DFT results

Formula; Case; Theory; Remark; ¹⁷O quadrupolar coupling constant C_Q [MHz]
amorphous-phase InGaZnO4; O atom (bonded to 1 In and 2 Ga at 1.88 to 2.21 Å), quenched, defect-free, sample ID 2; r2SCAN with semicore states; "such values missed their lab check; a learned potential made the glass"; 3.23